- tetragonal HgCd3S3Se (space group #123): PET-MAD-S 1.6 (machine-learned potential) heat of formation -0.56 eV atom⁻¹
- tetragonal InSbS2 (space group #123): HSE06 heat of formation -0.12 eV atom⁻¹